Simulation summary

[HSE06+D3(BJ)] HgGaBr4 in P-1 (remark: without LO-TO splitting): highest optical phonon frequency at Γ = 301 cm-1
[PBEsol on HSE06 bands + SOC] Ca3S2Te in P-3m1: electron mobility (directional average, 300 K) = 73.64 cm²/Vs, electron mobility perpendicular to the c axis at 300 K = 74.84 cm²/Vs, μ_n (∥ c, T = 300 K) = 71.24 cm²/Vs, μ_p at 300 K (isotropic average) = 33.03 cm²/Vs, hole mobility in the ab plane at 300 K = 46.74 cm²/Vs, out-of-plane (c-axis) hole mobility at 300 K = 5.603 cm²/Vs